{"compound": "TlLuF4", "space_group": "P3121", "method": "HSE06", "theoretical band gap Eg [eV]": 5.63}
{"compound": "AcSF", "space_group": "P4/nmm", "method": "r2SCAN", "crystallographic density Dx [g/cm3]": 7.31, "energy above the convex hull of competing phases [meV/atom]": -69, "cohesive energy Ec [eV atom⁻¹]": 5.97}
{"compound": "BiSbS2Cl2", "space_group": "Pmc21", "method": "DD-RSH-CAM with spin-orbit coupling", "theoretical band gap Eg [eV]": 2.11}
{"compound": "NaCo2O4", "space_group": "P21/m", "method": "PBEsol", "remark": "the magnetic order is undecided", "maximum on-site magnetic moment [μB]": 0.40, "magnetic polarization J [T]": 0.00, "abs((N_↑ − N_↓)/(N_↑ + N_↓)) at EF [%]": 0.0, "E(lowest non-FM order) − E(FM) [meV per magnetic atom]": -1, "observed": "Na0.5CoO2 (alloy, Pmmn): ordered moment 0.34 μB (for Co, Co1 site (larger moment), low temperature, neutron diffraction)"}